Q: What does DFT-r2SCAN give for the tetragonal CaNiCN(100) surface in P4/nmm, #129 (8.6 Å slab)?
A: The workfunction is 2.81 eV.

Q: What does DFT-r2SCAN give for the cubic MgNi2Al(110) surface in Fm-3m, #225 (6.2 Å slab)?
A: The workfunction is 4.42 eV.

Task: estimate the DFT-PBEsol result for the (11-20) surface of La2AgSi3 in P-6m2 (6.3 Å film).
Answer: workfunction 3.84 eV

Q: What does DFT-HSE06 give for the hexagonal WRu5(10-10) surface in P-62m, #189 (4.1 Å slab)?
A: The workfunction is 4.36 eV.

Q: What does v2-sregTM give for the monoclinic TiTaO4(001) surface in P2/c, #13 (5.0 Å slab)?
A: The workfunction is 4.12 eV.

Q: What does DFT-PBEsol give for the rhombohedral V4Mo(0001) surface in R-3m, #166 (8.7 Å slab)?
A: The workfunction is 3.79 eV.

Task: estimate the vdW-DF-cx result for a (110) film of MgZrNi2 (t ≈ 9 Å, outermost Mg atoms replaced with Zn).
Answer: workfunction 3.71 eV

Task: estimate the DFT-r2SCAN result for the hexagonal ScV2B6(10-10) surface in P6/mmm, #191 (9.1 Å slab).
Answer: workfunction 5.42 eV

Task: estimate the DFT-HSE06 result for the tetragonal Pt7ZnSi2(100) surface in I4/mmm, #139 (3.9 Å slab).
Answer: workfunction 5.20 eV

Q: What does HISS give for the monoclinic RuCoNi(100) surface in C2/m, #12 (5.2 Å slab) (remark: doubtful)?
A: The workfunction is 3.75 eV.

Task: estimate the DFT-PBEsol result for the cubic MgRuIrGe(110) surface in F-43m, #216 (6.4 Å slab).
Answer: workfunction 4.43 eV

Q: What does DFT-HSE06 give for the hexagonal molybdenum dinitride(11-20) surface in P-6m2, #187 (5.8 Å slab)?
A: The workfunction is 3.62 eV.

Task: estimate the r²SCAN+rVV10 result for the tetragonal V2CoPd(110) surface in P4/mmm, #123 (7.4 Å slab).
Answer: workfunction 4.40 eV

Q: What does DFT-r2SCAN give for a (110) film of VMnAl2 (about 12 Å thick, with In for the outermost Al) (remark: doubtful)?
A: The workfunction is 4.27 eV.

Task: estimate the HSE12 result for the monoclinic Ag2Cu3Al(001) surface in P2/m, #10 (13.1 Å slab).
Answer: workfunction 4.65 eV

Task: estimate the DFT-HSE06 result for the orthorhombic Ag9Cu(110) surface in Pmmm, #47 (6.9 Å slab) (remark: doubtful).
Answer: workfunction 4.44 eV